Simulation summary

At the HSE06 hybrid DFT level, orthorhombic uranyl bromide in Cmmm shows a theoretical band gap of 3.0 eV.
At the r2SCAN+rVV10 level, orthorhombic InTa₂Se₄ in Imm2 shows a theoretical band gap of 0.0 eV.
According to HSE06 hybrid DFT, La4C3 in I-43d has a theoretical band gap of 0.7 eV.
According to DFT (PBE), tetragonal TaGa₃ in I4/mmm has a theoretical band gap of 0.0 eV.
According to HSE06 hybrid DFT, tetragonal BiOBr in P4/nmm has a theoretical band gap of 3.0 eV. Experiment gives it a band gap of 2.87 eV.
According to HSE06 hybrid DFT, tetragonal ThZr₂GeO₈ in I4̄2m has a theoretical band gap of 5.6 eV.
According to DFT (PBEsol), NiAs-type scandium monotelluride in P6₃/mmc has a theoretical band gap of 0.0 eV.
According to HSE06 hybrid DFT, tetragonal AgHoTe₂ in P4̄2₁m (remark: 4f levels left out) has a theoretical band gap of 1.4 eV.